Computed values

gas-phase dissociative ionization e⁻ + Ir(OMe) → Ir + OCH3⁺ (rearranged) + 2 e⁻
functional: B2GP-PLYP-D3(BJ)//ωB97X-D3(BJ)
remark: not checked against measurements
thermochemical onset at 0 K: 10.03 eV